Formula  Space group  Functional  Formation energy [eV atom⁻¹]
Ti4ZnGa5  No. 83  DFT-r2SCAN  -0.47
InAt  No. 63  r2SCAN+rVV10  -0.39
Zr6CP2  C2/m  DFT-r2SCAN  -1.04
Ru2Rh3Pt3  Immm  DFT-r2SCAN  -0.03
Sn5SbTe4  I4/mmm  r2SCAN+rVV10  -0.21
AgAuZn6  P-6m2  DFT-r2SCAN  -0.09
Cu5Au2Ga2  No. 2  DFT-r2SCAN  -0.03
SrCaAl4  No. 216  DFT-r2SCAN  -0.31